DFT results

We ran r2SCAN+rVV10 on one NO molecule in P-doped amorphous SiO2 (PSG) with eight Si atoms for every P atom (simulation cell Si₃₂P₄O₇₄) (at one cell's lowest site, centred 2.73 Å from the nearest atom of the undisturbed glass, closest contact N to O 2.63 Å, at rest) (remark: the glass is a bond-switching model; the search can miss sites where the gas takes an electron or reacts) and found that its highest harmonic frequency of the guest (host atoms fixed) is 1980 cm⁻¹, its 2nd highest harmonic frequency from the guest-only partial Hessian is 190 cm⁻¹, its harmonic vibrational frequency of the guest's 3rd highest mode with the glass atoms frozen is 130 cm⁻¹, its 4th highest harmonic vibrational wavenumber of the guest in the rigid glass is 120 cm⁻¹, its 5th highest harmonic vibrational wavenumber of the guest in the rigid glass is 90 cm⁻¹ and its 6th highest harmonic vibrational wavenumber of the guest in the rigid glass is 60 cm⁻¹.
When one Xe atom in amorphous SiO₂ (OH/Si = 1/6, modeled as Si₃₆O₇₅H₆) (at one cell's lowest site, centred 2.97 Å from the nearest atom of the undisturbed glass, closest contact Xe to O 3.22 Å, at rest) is calculated with r2SCAN+rVV10 (remark: the glass is a bond-switching model), the highest harmonic frequency of the guest (host atoms fixed) is 90 cm⁻¹, the 2nd highest harmonic frequency from the guest-only partial Hessian is 60 cm⁻¹ and the harmonic vibrational frequency of the guest's 3rd highest mode with the glass atoms frozen is 50 cm⁻¹.
When one He atom in amorphous silicon oxycarbide with 9% C and no H (modelled as Si42C10O64) (at one cell's lowest site, centred 3.03 Å from the nearest atom of the undisturbed glass, closest contact He to O 3.03 Å, at rest) is calculated with r2SCAN+rVV10 (remark: the glass is a bond-switching model), the highest harmonic frequency of the guest (host atoms fixed) is 110 cm⁻¹ and the 2nd highest harmonic frequency from the guest-only partial Hessian is 80 cm⁻¹.
When one CO2 molecule in a-SiO₂ (at one cell's lowest site, centred 3.04 Å from the nearest atom of the undisturbed glass, closest contact O to O 3.04 Å, at rest) is calculated with r2SCAN+rVV10 (remark: a learned potential made the glass), the highest harmonic frequency of the guest (host atoms fixed) is 2400 cm⁻¹, the 2nd highest harmonic frequency from the guest-only partial Hessian is 1350 cm⁻¹, the harmonic vibrational frequency of the guest's 3rd highest mode with the glass atoms frozen is 640 cm⁻¹, the 4th highest harmonic vibrational wavenumber of the guest in the rigid glass is 640 cm⁻¹, the 5th highest harmonic vibrational wavenumber of the guest in the rigid glass is 120 cm⁻¹ and the 6th highest harmonic vibrational wavenumber of the guest in the rigid glass is 90 cm⁻¹.
We ran r2SCAN+rVV10 on one Xe atom in amorphous Si4O5N2 (at one cell's lowest site, centred 2.83 Å from the nearest atom of the undisturbed glass, closest contact Xe to O 3.00 Å, at rest) (remark: a learned potential made the glass) and found that its highest harmonic frequency of the guest (host atoms fixed) is 110 cm⁻¹, its 2nd highest harmonic frequency from the guest-only partial Hessian is 80 cm⁻¹ and its harmonic vibrational frequency of the guest's 3rd highest mode with the glass atoms frozen is 50 cm⁻¹.
When one N2 molecule in amorphous Ta2O5 (at one cell's lowest site, centred 2.46 Å from the nearest atom of the undisturbed glass, closest contact N to O 2.53 Å, at rest) is calculated with r2SCAN+rVV10 (remark: a learned potential made the glass), the highest harmonic frequency of the guest (host atoms fixed) is 2480 cm⁻¹, the 2nd highest harmonic frequency from the guest-only partial Hessian is 260 cm⁻¹, the harmonic vibrational frequency of the guest's 3rd highest mode with the glass atoms frozen is 210 cm⁻¹, the 4th highest harmonic vibrational wavenumber of the guest in the rigid glass is 170 cm⁻¹, the 5th highest harmonic vibrational wavenumber of the guest in the rigid glass is 130 cm⁻¹ and the 6th highest harmonic vibrational wavenumber of the guest in the rigid glass is 110 cm⁻¹.
We ran r2SCAN+rVV10 on one He atom in a-Al₃O₃N (at one cell's lowest site, centred 2.26 Å from the nearest atom of the undisturbed glass, closest contact He to O 2.35 Å, at rest) (remark: a learned potential made the glass) and found that its highest harmonic frequency of the guest (host atoms fixed) is 480 cm⁻¹, its 2nd highest harmonic frequency from the guest-only partial Hessian is 330 cm⁻¹ and its harmonic vibrational frequency of the guest's 3rd highest mode with the glass atoms frozen is 160 cm⁻¹.
We ran r2SCAN+rVV10 on one Ar atom in OSG (SiCOH) with two methyl groups per three Si atoms (modeled as Si₂₇C₁₈O₄₅H₅₄) (at one cell's lowest site, centred 2.71 Å from the nearest atom of the undisturbed glass, closest contact Ar to H 2.83 Å, at rest) (remark: the glass is a bond-switching model) and found that its highest harmonic frequency of the guest (host atoms fixed) is 80 cm⁻¹, its 2nd highest harmonic frequency from the guest-only partial Hessian is 70 cm⁻¹ and its harmonic vibrational frequency of the guest's 3rd highest mode with the glass atoms frozen is 40 cm⁻¹.
When one HF molecule in Si₂₂C₂₂O₃₃H₆₆ supercell representing low-k OSG (SiCOH) with one terminal methyl per Si (at one cell's bottleneck, centred 1.89 Å from the nearest atom of the undisturbed glass, closest contact H to H 2.02 Å, at the transition state) is calculated with r2SCAN+rVV10 (remark: the glass is a bond-switching model; a lower path may be missing; the top is approximate, as no saddle converged), the highest harmonic frequency of the guest (host atoms fixed) is 3970 cm⁻¹, the 2nd highest harmonic frequency from the guest-only partial Hessian is 280 cm⁻¹, the harmonic vibrational frequency of the guest's 3rd highest mode with the glass atoms frozen is 120 cm⁻¹, the 4th highest harmonic vibrational wavenumber of the guest in the rigid glass is 100 cm⁻¹ and the 5th highest harmonic vibrational wavenumber of the guest in the rigid glass is 70 cm⁻¹.
We ran r2SCAN+rVV10 on one HF molecule in amorphous SiC:H with a hydrogen content of 42 at.% (simulation cell Si₄₀C₄₄H₆₀) (at one cell's bottleneck, centred 1.68 Å from the nearest atom of the undisturbed glass, closest contact H to H 1.30 Å, at the transition state) (remark: the glass is a bond-switching model) and found that its highest harmonic frequency of the guest (host atoms fixed) is 3410 cm⁻¹, its 2nd highest harmonic frequency from the guest-only partial Hessian is 560 cm⁻¹, its harmonic vibrational frequency of the guest's 3rd highest mode with the glass atoms frozen is 500 cm⁻¹, its 4th highest harmonic vibrational wavenumber of the guest in the rigid glass is 250 cm⁻¹ and its 5th highest harmonic vibrational wavenumber of the guest in the rigid glass is 220 cm⁻¹.
We ran r2SCAN+rVV10 on one N2 molecule in amorphous ZrO2 (at one cell's bottleneck, in a ring of 5 Zr and 5 O atoms, centred 1.2 Å from the nearest atom of the undisturbed glass, closest contact N to O 2.21 Å, at the transition state) (remark: a learned potential made the glass; bonds of the glass change; for the intact gas, which may also react with the glass) and found that its highest harmonic frequency of the guest (host atoms fixed) is 2240 cm⁻¹, its 2nd highest harmonic frequency from the guest-only partial Hessian is 400 cm⁻¹, its harmonic vibrational frequency of the guest's 3rd highest mode with the glass atoms frozen is 360 cm⁻¹, its 4th highest harmonic vibrational wavenumber of the guest in the rigid glass is 340 cm⁻¹ and its 5th highest harmonic vibrational wavenumber of the guest in the rigid glass is 260 cm⁻¹.
When one H2O molecule in a-Al₂O₃ (at one cell's lowest site, centred 1.59 Å from the nearest atom of the undisturbed glass, closest contact H to O 1.64 Å, at rest) is calculated with r2SCAN+rVV10 (remark: a learned potential made the glass; bonds of the glass change; for the intact gas, which may also react with the glass), the highest harmonic frequency of the guest (host atoms fixed) is 3410 cm⁻¹, the 2nd highest harmonic frequency from the guest-only partial Hessian is 2880 cm⁻¹, the harmonic vibrational frequency of the guest's 3rd highest mode with the glass atoms frozen is 1660 cm⁻¹, the 4th highest harmonic vibrational wavenumber of the guest in the rigid glass is 920 cm⁻¹, the 5th highest harmonic vibrational wavenumber of the guest in the rigid glass is 860 cm⁻¹ and the 6th highest harmonic vibrational wavenumber of the guest in the rigid glass is 650 cm⁻¹.